DFT results

HSE06 predicts that NaYPo2 [R-3m] has a calculated minimum direct band gap of 2.43 eV.
HSE06 gives ordered AgI₀.₅Br₀.₅ [Fd3̄m] a calculated minimum direct band gap of 1.90 eV.
HSE06 predicts that Zn₂P₂S₆ [C2/m] has a calculated minimum direct band gap of 3.50 eV.
HSE06 gives Cs₂NaSbI₆ [P2₁/c] a calculated minimum direct band gap of 2.93 eV.
HSE06 predicts that LaHSe [P6₃/mmc] has a calculated minimum direct band gap of 2.93 eV.
HSE06 predicts that NbO₂I [Pnma] has a calculated minimum direct band gap of 1.90 eV.
HSE06 predicts that CsS₃ [P1̄] has a calculated minimum direct band gap of 2.71 eV.
HSE06 gives BaSrMg4Sb4 [P-3m1] a calculated minimum direct band gap of 2.09 eV, a density of 4.29 g/cc and a decomposition energy ΔEd (compound minus competing phases) of 1 meV per atom.